DFT results

CaRh4Sb12 (space group Im-3, No. 204) by r²SCAN => states at the Fermi level 0.34 per eV per atom